Simulation summary

Formula, Case, Theory, Isomer shift against α-iron (Fe) [mm/s], Quadrupole splitting (Fe) [mm/s], Field gradient Vzz (Fe) [×10²¹ V/m²], Field gradient's asymmetry (Fe)
double half-Heusler Ti₂FeNiSb₂, 57Fe Mössbauer spectrum, r²SCAN, 0.05, 0.09, 0.52, 0.00